DFT results

Task: estimate the r2SCAN meta-GGA result for the 197Au Mössbauer spectrum of TiNiAu2 (Pmmn).
Answer: Mössbauer quadrupole splitting of gold -0.55 mm/s, V_zz at the Au nucleus -4.86 ×10²¹ V/m² and (V_xx − V_yy)/V_zz at the Au site 0.67

Q: What does r²SCAN+rVV10 give for the 193Ir Mössbauer spectrum of IrIn3F (Cmmm)?
A: The Mössbauer quadrupole splitting of iridium is 1.40 mm/s, the V_zz at the Ir nucleus is 8.42 ×10²¹ V/m² and the (V_xx − V_yy)/V_zz at the Ir site is 0.68.

Task: estimate the r2SCAN meta-GGA result for the 193Ir Mössbauer spectrum of IrCuZn4 (Cmcm).
Answer: Mössbauer quadrupole splitting of iridium -0.55 mm/s, V_zz at the Ir nucleus -3.34 ×10²¹ V/m² and (V_xx − V_yy)/V_zz at the Ir site 0.65

Task: estimate the r2SCAN meta-GGA result for the 193Ir Mössbauer spectrum of Y3RhIr2Sn3 (P-62m).
Answer: Mössbauer quadrupole splitting of iridium 6.90 mm/s, V_zz at the Ir nucleus 44.8 ×10²¹ V/m² and (V_xx − V_yy)/V_zz at the Ir site 0.00

Task: estimate the r2SCAN meta-GGA result for the 193Ir Mössbauer spectrum of UIrGe (Pnma).
Answer: Mössbauer quadrupole splitting of iridium 3.38 mm/s, V_zz at the Ir nucleus 21.5 ×10²¹ V/m² and (V_xx − V_yy)/V_zz at the Ir site 0.35

Q: What does r2SCAN meta-GGA give for the 193Ir Mössbauer spectrum of Ir2CuGa2 (P4/mbm)?
A: The Mössbauer quadrupole splitting of iridium is -2.35 mm/s, the V_zz at the Ir nucleus is -13.7 ×10²¹ V/m² and the (V_xx − V_yy)/V_zz at the Ir site is 0.84.

Task: estimate the r²SCAN+rVV10 result for the 197Au Mössbauer spectrum of KAu3SeS (P3m1).
Answer: Mössbauer quadrupole splitting of gold -4.06 mm/s, V_zz at the Au nucleus -38.2 ×10²¹ V/m² and (V_xx − V_yy)/V_zz at the Au site 0.14

Task: estimate the r2SCAN meta-GGA result for the 193Ir Mössbauer spectrum of Co4IrS8 (C2/m).
Answer: Mössbauer quadrupole splitting of iridium 1.12 mm/s, V_zz at the Ir nucleus 7.08 ×10²¹ V/m² and (V_xx − V_yy)/V_zz at the Ir site 0.42

Q: What does r2SCAN meta-GGA give for the 197Au Mössbauer spectrum of La2Pd4AuAs3 (P-4m2)?
A: The Mössbauer quadrupole splitting of gold is 1.40 mm/s, the V_zz at the Au nucleus is 13.2 ×10²¹ V/m² and the (V_xx − V_yy)/V_zz at the Au site is 0.00.

Task: estimate the r2SCAN meta-GGA result for the 193Ir Mössbauer spectrum of BaNiIrO6 (P312).
Answer: Mössbauer quadrupole splitting of iridium 1.64 mm/s, V_zz at the Ir nucleus 10.6 ×10²¹ V/m² and (V_xx − V_yy)/V_zz at the Ir site 0.06

Q: What does r2SCAN meta-GGA give for the 197Au Mössbauer spectrum of Y2AuAl (P4/mmm)?
A: The Mössbauer quadrupole splitting of gold is -0.01 mm/s.

Q: What does r2SCAN meta-GGA give for the 197Au Mössbauer spectrum of Sr2Au3In6 (P-62m)?
A: The Mössbauer quadrupole splitting of gold is -1.19 mm/s, the V_zz at the Au nucleus is -10.0 ×10²¹ V/m² and the (V_xx − V_yy)/V_zz at the Au site is 0.87.

Q: What does r2SCAN meta-GGA give for the 193Ir Mössbauer spectrum of Sr2IrInC (P4/mmm)?
A: The Mössbauer quadrupole splitting of iridium is -11.99 mm/s, the V_zz at the Ir nucleus is -77.7 ×10²¹ V/m² and the (V_xx − V_yy)/V_zz at the Ir site is 0.00.

Q: What does r2SCAN meta-GGA give for the 197Au Mössbauer spectrum of YSc2AuN (P4/mmm)?
A: The Mössbauer quadrupole splitting of gold is -1.24 mm/s, the V_zz at the Au nucleus is -11.7 ×10²¹ V/m² and the (V_xx − V_yy)/V_zz at the Au site is 0.00.

Q: What does r2SCAN meta-GGA give for the 197Au Mössbauer spectrum of LaMgAuP2 (P3m1)?
A: The Mössbauer quadrupole splitting of gold is 1.47 mm/s, the V_zz at the Au nucleus is 13.9 ×10²¹ V/m² and the (V_xx − V_yy)/V_zz at the Au site is 0.00.

Q: What does r2SCAN meta-GGA give for the 193Ir Mössbauer spectrum of Sr2TiIrO6 (C2/m)?
A: The Mössbauer quadrupole splitting of iridium is 0.08 mm/s.

Q: What does r2SCAN meta-GGA give for the 193Ir Mössbauer spectrum of BaNiIrSi2 (I-4m2)?
A: The Mössbauer quadrupole splitting of iridium is 0.47 mm/s, the V_zz at the Ir nucleus is 3.04 ×10²¹ V/m² and the (V_xx − V_yy)/V_zz at the Ir site is 0.00.

Q: What does r2SCAN meta-GGA give for the 197Au Mössbauer spectrum of Li10AuN3 (P-6m2)?
A: The Mössbauer quadrupole splitting of gold is 0.23 mm/s, the V_zz at the Au nucleus is 2.16 ×10²¹ V/m² and the (V_xx − V_yy)/V_zz at the Au site is 0.00.

Task: estimate the r2SCAN meta-GGA result for the 197Au Mössbauer spectrum of Pd3PtAu4 (I4/mmm).
Answer: Mössbauer quadrupole splitting of gold 0.24 mm/s, V_zz at the Au nucleus 2.11 ×10²¹ V/m² and (V_xx − V_yy)/V_zz at the Au site 0.63

Q: What does r2SCAN meta-GGA give for the 197Au Mössbauer spectrum of La3PtAu2 (Immm)?
A: The Mössbauer quadrupole splitting of gold is -1.05 mm/s, the V_zz at the Au nucleus is -9.12 ×10²¹ V/m² and the (V_xx − V_yy)/V_zz at the Au site is 0.72.

Q: What does r2SCAN meta-GGA give for the 193Ir Mössbauer spectrum of MnIrZn2 (Fm-3m)?
A: The Mössbauer quadrupole splitting of iridium is -0.17 mm/s, the V_zz at the Ir nucleus is -1.09 ×10²¹ V/m² and the (V_xx − V_yy)/V_zz at the Ir site is 0.00.

Q: What does r2SCAN meta-GGA give for the 193Ir Mössbauer spectrum of BaIrO3 (Cmcm)?
A: The Mössbauer quadrupole splitting of iridium is 0.84 mm/s, the V_zz at the Ir nucleus is 5.21 ×10²¹ V/m² and the (V_xx − V_yy)/V_zz at the Ir site is 0.52.

Task: estimate the r2SCAN meta-GGA result for the 197Au Mössbauer spectrum of La3RuAu (Pnma).
Answer: Mössbauer quadrupole splitting of gold -2.50 mm/s, V_zz at the Au nucleus -22.5 ×10²¹ V/m² and (V_xx − V_yy)/V_zz at the Au site 0.53

Q: What does r2SCAN meta-GGA give for the 193Ir Mössbauer spectrum of Ca4IrAu (C2/c)?
A: The Mössbauer quadrupole splitting of iridium is -4.75 mm/s, the V_zz at the Ir nucleus is -30.7 ×10²¹ V/m² and the (V_xx − V_yy)/V_zz at the Ir site is 0.15.